According to r2SCAN+rVV10, rucklidgeite (PbBi2Te4) (R-3m) has a volume per atom of 35 Å³/atom.
At the GGA-PBEsol level, LaGaAl (P-6m2) shows a volume per atom of 24 Å³/atom.
According to r²SCAN, YReB4 (Pbam) has a magnetic moment per atom of 0.0 μB per atom.
According to a learned potential, which relaxed it where DFT didn't, RbFeSn2O6 (R3m) has a MLIP-relaxed volume of 15.67 Å³/atom, a MLIP formation energy of the MLIP-relaxed structure of -1.837 eV atom⁻¹ and a ML-potential energy above competing phases at the potential's own optimised structure of 81 meV per atom.
According to HSE, ZrTiN2Cl2 (P21/m) has a calculated band gap E_g of 2.2 eV.
At the r²SCAN level, Li6Mg7Ge2As4 (P3m1) shows a calculated band gap E_g of 0.6 eV.
At the r2SCAN+rVV10 level, Ba(OH)2·H2O (Cm) shows a mass per unit volume of 3.87 g/cm^3, a decomposition energy (negative if stable) of 44 meV per atom and an energy of cohesion of 4.13 eV atom⁻¹. Experimentally, Ba(OH)2(H2O) (phase not stated) has a density of 3.743 g/cm³ (powder, relative density).
At the rev-vdW-DF2 level, rhombohedral BiAlO3 (R3c) shows a volume per atom of 11 Å³/atom.
At the r²SCAN level, La3Mn4Sn4 (Immm) shows a formation enthalpy of -0.6 eV atom⁻¹.
At the GGA-PBE level, BaB2OF6 (C2/c) shows a mass per unit volume of 3.15 g/cm^3 and an energy of cohesion of 5.60 eV atom⁻¹.
According to r2SCAN+U, Na2MgMn2O6 (R-3) has a formation enthalpy of -2.2 eV atom⁻¹.
According to GGA-PBE, CuSn2P2 (R-3m) has a volume per atom of 20 Å³/atom.